At the DD-PBE0 on HSE06 geometries level, Lu on Hf's site next to Sn on Hf's site in monoclinic HfO2 in P21/c (charge 0, spin 1/2, about C1 symmetry, nucleus: O with 3 Hf at 2.05 to 2.13 Å, 2.76 Å from the atom with the most spin) shows a ¹⁷O hyperfine coupling (A$_{xx}$ + A$_{yy}$ + A$_{zz}$)/3 of -2.70 MHz, an electron–nuclear dipolar coupling constant T for ¹⁷O (A∥ = A$_{iso}$ + 2T) of -3.86 MHz and an integrated spin magnetization in the atom's Voronoi volume of 0.021 electrons.
At the HSE06 level, the point defect Sc$_{\mathrm{Zr}}$ in monoclinic zirconia in No. 14 (charge +1, spin 1, about C1 symmetry, nucleus: O with 3 Zr at 2.06 to 2.14 Å, 2.73 Å from the atom with the most spin) (remark: a lower, rearranged state exists) shows a ¹⁷O hyperfine coupling (A$_{xx}$ + A$_{yy}$ + A$_{zz}$)/3 of -2.22 MHz, an electron–nuclear dipolar coupling constant T for ¹⁷O (A∥ = A$_{iso}$ + 2T) of -3.29 MHz, an oxygen-17 quadrupole coupling constant (QCC) of 0.73 MHz, a nuclear quadrupole coupling asymmetry η of 0.78, an integrated spin magnetization in the atom's Voronoi volume of 0.035 electrons and a PAW-sphere s spin population of the atom of 0.001 electrons.
According to HSE06, Mg on Al's site next to Mg on Al's site in α-Al2O3 in R-3c (charge 0, spin 1, about Ci symmetry, nucleus: O with 4 Al at 1.85 to 2.00 Å, 2.62 Å from the atom with the most spin, mean of 2 alike) has a ¹⁷O hyperfine coupling (A$_{xx}$ + A$_{yy}$ + A$_{zz}$)/3 of -0.70 MHz, an electron–nuclear dipolar coupling constant T for ¹⁷O (A∥ = A$_{iso}$ + 2T) of -2.62 MHz, an oxygen-17 quadrupole coupling constant (QCC) of 2.18 MHz, a nuclear quadrupole coupling asymmetry η of 0.57, an integrated spin magnetization in the atom's Voronoi volume of 0.026 electrons and a PAW-sphere p spin population of the atom of 0.025 electrons.
At the r²SCAN on HSE06 geometries level, Ta on Hf's site next to interstitial O in HfZrO4 in Pc (polar orthorhombic phase, Hf and Zr in alternate (001) planes, charge -2, spin 1/2, about C1 symmetry, nucleus: O with 1 Ta at 2.03 Å, 1 Hf at 2.12 Å and 1 Zr at 2.18 Å, 2.03 Å from the atom with the most spin) (remark: in a test radical the isotropic part was over 25% off the all-electron value) shows a ¹⁷O hyperfine coupling (A$_{xx}$ + A$_{yy}$ + A$_{zz}$)/3 of -3.30 MHz and an electron–nuclear dipolar coupling constant T for ¹⁷O (A∥ = A$_{iso}$ + 2T) of -4.73 MHz.
According to HSE06, the Y$_{\mathrm{Ge}}$–F$_{\mathrm{O}}$ center in α-quartz germanium dioxide (charge -1, spin 1/2, about C1 symmetry, nucleus: O with 2 Ge at 1.73 to 1.78 Å, 1.78 Å from the atom with the most spin) (remark: this charge is never the stable one) has a ¹⁷O hyperfine coupling (A$_{xx}$ + A$_{yy}$ + A$_{zz}$)/3 of -60.1 MHz, an electron–nuclear dipolar coupling constant T for ¹⁷O (A∥ = A$_{iso}$ + 2T) of -8.26 MHz, an oxygen-17 quadrupole coupling constant (QCC) of -7.59 MHz, a nuclear quadrupole coupling asymmetry η of 0.49, an integrated spin magnetization in the atom's Voronoi volume of 0.052 electrons and a PAW-sphere s spin population of the atom of 0.007 electrons.
According to r²SCAN on HSE06 geometries, Zr on Si's site next to interstitial Cu in α-quartz SiO2 in P3221 (charge 0, spin 1/2, about C1 symmetry, nucleus: O with 2 Si at 1.63 to 1.64 Å and 1 Cu at 2.19 Å, 2.19 Å from the atom with the most spin) (remark: this charge is never the stable one; in a test radical the isotropic part was over 25% off the all-electron value) has a ¹⁷O hyperfine coupling (A$_{xx}$ + A$_{yy}$ + A$_{zz}$)/3 of -28.6 MHz and an electron–nuclear dipolar coupling constant T for ¹⁷O (A∥ = A$_{iso}$ + 2T) of -2.24 MHz.
According to HSE06, Hf on Y's site next to interstitial H in cubic Y2O3 in Ia-3 (charge +1, spin 1/2, on the Y site with 6 O at a mean 2.28 Å, about C1 symmetry, nucleus: O with 4 Y at 2.27 to 2.33 Å and 1 H at 2.38 Å, 2.38 Å from the atom with the most spin) (remark: this charge is never the stable one) has a ¹⁷O hyperfine coupling (A$_{xx}$ + A$_{yy}$ + A$_{zz}$)/3 of -23.1 MHz, an electron–nuclear dipolar coupling constant T for ¹⁷O (A∥ = A$_{iso}$ + 2T) of -15.3 MHz, an oxygen-17 quadrupole coupling constant (QCC) of -1.37 MHz, a nuclear quadrupole coupling asymmetry η of 0.58, an integrated spin magnetization in the atom's Voronoi volume of 0.089 electrons and a PAW-sphere s spin population of the atom of 0.003 electrons.
At the DD-PBE0 on HSE06 geometries level, Na on Mg's site next to a vacancy of Mg in MgO in Fm-3m (charge +1, spin 2, about C2v symmetry, nucleus: O with 6 Mg at 2.06 to 2.14 Å, 5.83 Å from the atom with the most spin, mean of 2 alike) shows a ¹⁷O hyperfine coupling (A$_{xx}$ + A$_{yy}$ + A$_{zz}$)/3 of -0.63 MHz, an electron–nuclear dipolar coupling constant T for ¹⁷O (A∥ = A$_{iso}$ + 2T) of -1.29 MHz, an oxygen-17 quadrupole coupling constant (QCC) of -0.70 MHz and an integrated spin magnetization in the atom's Voronoi volume of 0.027 electrons.
According to r²SCAN on HSE06 geometries, the point defect Sc$_{\mathrm{Si}}$ in sinoite (disilicon dinitride oxide) (charge 0, spin 1/2, about C1 symmetry, nucleus: O with 2 Si at 1.62 to 1.64 Å, 2.7 Å from the atom with the most spin) (remark: in a test radical the isotropic part was over 25% off the all-electron value) has a ¹⁷O hyperfine coupling (A$_{xx}$ + A$_{yy}$ + A$_{zz}$)/3 of -5.73 MHz and an electron–nuclear dipolar coupling constant T for ¹⁷O (A∥ = A$_{iso}$ + 2T) of -5.90 MHz.
According to HSE06, the Sn$_{\mathrm{Zn}}$–Ag$_{\mathrm{Zn}}$ center in zinc oxide (charge +2, spin 1/2, about C1 symmetry, nucleus: O with 3 Zn at 1.95 to 2.00 Å and 1 Ag at 2.03 Å, 2.03 Å from the atom with the most spin) has a ¹⁷O hyperfine coupling (A$_{xx}$ + A$_{yy}$ + A$_{zz}$)/3 of -26.8 MHz, an electron–nuclear dipolar coupling constant T for ¹⁷O (A∥ = A$_{iso}$ + 2T) of -31.8 MHz, an oxygen-17 quadrupole coupling constant (QCC) of -3.28 MHz, a nuclear quadrupole coupling asymmetry η of 0.20, an integrated spin magnetization in the atom's Voronoi volume of 0.190 electrons and a PAW-sphere s spin population of the atom of 0.005 electrons.
According to PBEsol on HSE06 geometries, Ru on Sn's site in rutile SnO2 in P42/mnm (charge 0, spin 1, about D2h symmetry, nucleus: O with 1 Ru at 2.01 Å and 2 Sn at 2.07 Å, 2.01 Å from the atom with the most spin, mean of 4 alike) has a ¹⁷O hyperfine coupling (A$_{xx}$ + A$_{yy}$ + A$_{zz}$)/3 of -0.14 MHz, an electron–nuclear dipolar coupling constant T for ¹⁷O (A∥ = A$_{iso}$ + 2T) of -6.80 MHz, an oxygen-17 quadrupole coupling constant (QCC) of 5.67 MHz and an integrated spin magnetization in the atom's Voronoi volume of 0.084 electrons.
At the PBEsol on HSE06 geometries level, Si on Hf's site next to Ti on Hf's site in HfSiO4 in I41/amd (charge +1, spin 1/2, about C1 symmetry, nucleus: O with 1 Si at 1.56 Å and 1 Hf at 2.01 Å, 2.63 Å from the atom with the most spin) shows a ¹⁷O hyperfine coupling (A$_{xx}$ + A$_{yy}$ + A$_{zz}$)/3 of -5.23 MHz, an electron–nuclear dipolar coupling constant T for ¹⁷O (A∥ = A$_{iso}$ + 2T) of -15.9 MHz, an oxygen-17 quadrupole coupling constant (QCC) of -2.57 MHz and an integrated spin magnetization in the atom's Voronoi volume of 0.101 electrons.